We ran DFT (r2SCAN) on anti-ThCr2Si2-type Ho2BiO2 and found that its real dielectric function ε1(633 nm) is 0.04 and its absorptive part ε2 of the complex permittivity for 633 nm light is 0.47.